Crystal  Symmetry  Theory  Result
P3Ti5(100) surface  Pnma, No. 62  r²SCAN  specific surface energy 1.82 J/m^2
S2Sb2Te  R3m, No. 160  derived from HSE06, and from the study of doping limits (r²SCAN+rVV10, against HSE06's band edges)  separation of the n-type and p-type Fermi-level pinning energies 0.12 eV
Na3SbTe3  P2_13, No. 198  r²SCANh  net magnetization 0.00 μ_B/atom
CTaV3(100) surface  Pnma, No. 62  GGA-PBEsol  WF 4.62 eV